Simulation summary

Within r2SCAN, MgCrAu6 (space group P4/mmm) is found to have a logarithmic derivative of the magnetic moment with respect to volume of 0.06 and a B of 132 GPa.

LaNi3Pt2 (space group Cmmm) was studied in r2SCAN, where its logarithmic derivative of the magnetic moment with respect to volume equals 1.80 and its B equals 167 GPa.